Compound & Symmetry & Theory & Minimum pitch between two waveguides at 1550 nm [nm] \\
\hline
Mg3In2S6 & R3 & MPB, on r2SCAN+rVV10 with the gap of HSE06 & 2142 \\